First-principles data

When Sc2HfCu (P4/mmm) (+0.5% uniaxial strain along [001]) is calculated with LAK, the mean density of states in a window of roughly ±0.2 eV centred on E$_{F}$ is 0.990 states/eV per atom and the mean magnitude of the group velocity on the Fermi surface is 2.873 10⁵ m/s.
When Ni$_{3}$AuSn$_{2}$ (P6/mmm) (with the lattice vectors of Ni$_{3}$InSn$_{2}$) is calculated with N12, the mean density of states in a window of roughly ±0.2 eV centred on E$_{F}$ is 0.563 states/eV per atom and the largest local magnetic moment (spin contribution) is 0.000 μB.
When SrAuSi (P6$_{3}$/mmc) is calculated with DFT (r2SCAN), the mean density of states in a window of roughly ±0.2 eV centred on E$_{F}$ is 0.630 states/eV per atom.
We ran DFT (PBEsol) on LaScNi$_{2}$Sn$_{2}$ (P-3m1) (+0.75% shear, axes [11-20] and [0001]) and found that its mean density of states in a window of roughly ±0.2 eV centred on E$_{F}$ is 0.490 states/eV per atom, its elastic strain energy is 0.176 meV per atom and its shear stress τ is 0.371 GPa.
When HfNi2Si2 (I4/mmm) (+2% uniaxial strain along [001]) is calculated with DFT (r2SCAN), the mean density of states in a window of roughly ±0.2 eV centred on E$_{F}$ is 0.543 states/eV per atom, the direction-averaged Drude plasma frequency is 5.390 eV, the ab-plane unscreened plasma frequency is 4.625 eV, the unscreened plasma frequency along c is 6.660 eV, the direction-averaged ρλ is 9.779 10⁻¹⁶ Ω m² and the in-plane ρλ product is 12.04 10⁻¹⁶ Ω m².
When SrCaAg$_{2}$ (P4/mmm) is calculated with PBEsol+SOC, the mean density of states in a window of roughly ±0.2 eV centred on E$_{F}$ is 0.765 states/eV per atom.
When Mg$_{2}$CdN$_{2}$ (I4/mmm) (with the lattice vectors of Mg$_{2}$ZnN$_{2}$) is calculated with DFT (r2SCAN), the mean density of states in a window of roughly ±0.2 eV centred on E$_{F}$ is 0.101 states/eV per atom.
When Mg2YSi2 (P4/mmm) (+0.8% biaxial strain in the (001) plane) is calculated with DFT (PBEsol), the mean density of states in a window of roughly ±0.2 eV centred on E$_{F}$ is 0.355 states/eV per atom, the elastic strain energy is 1.258 meV per atom and the ⟨σ$_{∥}$⟩ (tension positive) is 1.256 GPa.